tetragonal Ni3P(110)/cubic FeSi(110) interface
functional: r2SCAN+rVV10 with HSE06 band edges
remark: this method failed a lab check: a barrier's change between two metals on one substrate
Ec − EF at the interface: 0.79 eV
EF − Ev at the interface: 0.66 eV

Cu(111) on VC(110) (rock salt structure)
functional: r2SCAN+rVV10
interfacial distance: 1.85 Å